Calculations on YPd2GaSi (P4/nmm) with r2SCAN meta-GGA yield a reflectance at a wavelength of 450 nm of 41 %, a reflectance at a wavelength of 550 nm of 55 %, a reflectance at a wavelength of 633 nm of 61 % and a reflectance at a wavelength of 650 nm of 62 %.
With r2SCAN meta-GGA, we obtain for MgAg6Zn6 (Immm) a reflectance at a wavelength of 450 nm of 75 %, a reflectance at a wavelength of 550 nm of 79 %, a reflectance at a wavelength of 633 nm of 79 % and a reflectance at a wavelength of 650 nm of 79 %.